Calculated properties

Q: What does DFT-r2SCAN give for trigonal CaSr2F6 [P-3m1, No. 164]?
A: The net magnetic moment is 0.00 μB/atom.

Task: estimate the DFT-r2SCAN result for LiFe5Pd2N2 [I4/mmm].
Answer: net magnetic moment 1.49 μB/atom